Calculated properties

Mo(NtBu)2(NMe2)2 adsorbed on amorphous SiO2 with 4.1 F per nm², coverage 0.69 per nm², intact / r2SCAN+rVV10 (remark: one small patch, and a learned potential made the glass; the surface is metastable, as it has a lower form) / shortest bond from adsorbate N to surface Si 1.93 Å / largest change in Mo-N bond length on adsorption 0.248 Å / largest change in C-N bond length on adsorption 0.037 Å
amorphous InGaZnO4 generated with a cooling rate of 270 K/ps, O atom (bonded to 1 In, 1 Ga and 2 Zn at 1.90 to 2.15 Å), defect-free, quenched sample 6 / r2SCAN with semicore states (remark: such values missed their lab check; a learned potential made the glass) / quadrupole coupling C_Q of ¹⁷O 4.17 MHz
interstitial H near the interface of amorphous HfO2 on amorphous InGaZnO4, 5.6 Å into the amorphous HfO2 from interface 2, bonded to 1 O at charge +1, bonded to 2 Hf at charge -1 / HISS (remark: one site in one model; shallow levels aren't counted) / stable charge across the gap of amorphous InGaZnO4 1 e
otherwise H-terminated Si(111), band of the bend of SiH bonded to three Si (2 modes per cell) at the reacting site after the step GeH4(g) → GeH3* + H* (at two neighbouring top atoms (bare Si and bare Si)), 1.2 nm² cell / DFT (PBEsol) (remark: not checked against measurements; the product may have lower forms) / infrared intensity (per cell, field normal to the surface) 0.1 km/mol